DFT results

Q: What does r2SCAN give for orthorhombic ZnSiN2 (Pna21)?
A: The formation energy is -1.0 eV/atom.

Task: estimate the HSE06 result for Au2GaAl2 (Cmc21).
Answer: formation energy -0.2 eV/atom

Task: estimate the WC result for Cs2GeClBr3 (Immm) (remark: doubtful: it includes the strain energy of another functional's geometry).
Answer: formation energy -1.5 eV/atom

Q: What does rev-vdW-DF2 give for Hf2ZrSeTe5 (P3m1)?
A: The formation energy is -0.9 eV/atom.

Task: estimate the r2SCAN result for stannite Cu2ZnSiS4.
Answer: formation energy -0.7 eV/atom

Task: estimate the rev-vdW-DF2 result for HfMoVTe6 (P3m1).
Answer: formation energy -0.4 eV/atom

Task: estimate the r2SCAN+rVV10 result for Ga3AsSeS2 (Cm).
Answer: formation energy -0.1 eV/atom

Q: What does WC give for Cu5PdNi2 (I4/mmm) (remark: doubtful: it includes the strain energy of another functional's geometry)?
A: The formation energy is 0.0 eV/atom.

Q: What does PBEsol give for NaScTe2 (R-3m)?
A: The formation energy is -1.2 eV/atom.

Q: What does PET-MAD-S 1.6 (machine-learned potential) give for Cu2HgSiSeTe3 (Cm) (Cm site ordering, fraction of unlike pairs = 50%)?
A: The formation energy is -0.1 eV/atom.

Task: estimate the r2SCAN result for CuSnF6 (P-31c).
Answer: formation energy -2.3 eV/atom

Task: estimate the rev-vdW-DF2 result for L12 Ni3Si.
Answer: formation energy -0.5 eV/atom
In experiments on Ni3Si (Pm-3m), the formation enthalpy is -149.1 kJ/mol (298 K).

Task: estimate the PBEsol result for MnFe5PtCo (Amm2).
Answer: formation energy 0.0 eV/atom

Task: estimate the HSE06+D3(BJ) result for Zr3VS3Se5 (P3m1) (remark: doubtful: it includes the strain energy of another functional's geometry).
Answer: formation energy -1.3 eV/atom

Task: estimate the SCAN result for Hf2VSi2 (P4/mbm).
Answer: formation energy -0.7 eV/atom

Q: What does AM05 give for In2C3N6 (C2/m) (remark: doubtful: it includes the strain energy of another functional's geometry)?
A: The formation energy is 0.1 eV/atom.